{"formula": "3-hexyne adsorbed on amorphous Al2O3 with 7.2 OH per nm²", "case": "coverage 0.45 × 10¹⁴ cm⁻², molecular state", "xc": "r²SCAN+rVV10", "remark": "one small patch, and a learned potential made the glass; the surface is metastable, as it has a lower form; a bond of the surface opens", "smallest interatomic distance between non-bonded adsorbate C and surface H atoms [Å]": 2.12}